Computed values

We ran DFT-HSE06 on the C-Mg pair (CO–MgHf) in monoclinic HfO2 (space group P21/c, #14) (charge +1, spin 1/2, on the O site with 3 Hf at a mean 2.08 Å, about C1 symmetry, nucleus: Hf with 6 O at 2.03 to 2.23 Å and 1 C at 2.40 Å, 2.4 Å from the atom with the most spin) and found that its net spin on the atom (in its Voronoi cell) is 0.044 electrons, its net s spin on the atom (in its PAW sphere) is 0.002 electrons, its net p spin on the atom (in its PAW sphere) is 0.003 electrons and its net d spin on the atom (in its PAW sphere) is 0.034 electrons.
When the Cl-F pair (Cl_C–F_i) in 4H-SiC (space group P63mc, #186) (4H polytype, charge +1, spin 1/2, on the hexagonal site of C, about C1 symmetry, nucleus: Si with 4 C at 1.87 to 1.91 Å, 3.13 Å from the atom with the most spin) is calculated with DD-PBE0 on HSE06 geometries, the net spin on the atom (in its Voronoi cell) is 0.018 electrons.